| Crystal | Space group | Functional | Optical dielectric constant (real part, 633 nm) | Im(ε) at 633 nm |
|---|---|---|---|---|
| SnAs2Te4 | Cmcm | r2SCAN+rVV10 | -10 | 41 |
| Ga₂Sb₂Zr₅ | Cmce | r²SCAN | 3.4 | 16 |
| GaPd₄ | Fdd2 | r²SCAN | -6.9 | 22 |
| Ag₅In₃ | Cmmm | r²SCAN | -22 | 14 |
| MoTi₂V | F4̄3m | r²SCAN | -2.8 | 22 |
| Ni₂PTe₂ | P6₃/mmc | r2SCAN+rVV10 | -1.0 | 22 |
| SbSnTi | Fddd | r²SCAN | 6.5 | 24 |
| cubic Laves phase HoPt₂ | - | r²SCAN | 18 | 23 |
| RuZn₁₅ | P6̄m2 | r²SCAN | 3.0 | 27 |
| Cl₆Ge₂K | C2/m | r2SCAN+rVV10 | 1.1 | 0.12 |
| Ta₃W₁₃ | Amm2 | r²SCAN | -0.94 | 25 |
| Ga₅PdSr₂ | Cmcm | r²SCAN | -2.1 | 22 |
| Ir₂PdV | Ama2 | r²SCAN | 9.6 | 50 |
| Au3InGa2 | P21/m | r²SCAN | -17 | 21 |
| MgAgAuGa | F-43m | r²SCAN | -2.7 | 30 |
| Ca3Ni2Sn4 | C2/m | r²SCAN | 1.5 | 17 |
| Ag₂PS₅ | Cm | r2SCAN+rVV10 | 5.6 | 1.8 |
| FeMnTa | Imma | r²SCAN | -1.4 | 34 |
| C₃STi₄ | P6₃/mmc | r²SCAN | 1.4 | 15 |
| AuCu₃Pt | C2/c | r²SCAN | -9.5 | 18 |
| Ba2MgAu7 | P-4m2 | r²SCAN | -6.5 | 10 |
| YScPdZn | F-43m | r²SCAN | -4.7 | 7.7 |
| Ga₃Ge₂PtSc₃ | P6̄2m | r²SCAN | 13 | 23 |
| AlAu₂GaLa | P4/nmm | r²SCAN | -6.3 | 16 |
| AlPtTa | I4mm | r²SCAN | 1.9 | 27 |
| Sn₄Sr₃Zn₄ | Immm | r²SCAN | 11 | 25 |
| NiPdAs | Pnma | r²SCAN | -5.5 | 23 |
| AsCrNi₅ | P4/mmm | r²SCAN | -7.6 | 29 |
| Sr2AuSn6 | Amm2 | r²SCAN | -3.9 | 19 |
| SrGa2As2 | R-3m | r2SCAN+rVV10 | 17 | 3.7 |
| LaRhSb | I4₁md | r2SCAN+rVV10 | -3.7 | 18 |
| Ag₃F₁₂KLi₄ | Im3̄ | r²SCAN | 4.1 | 0.41 |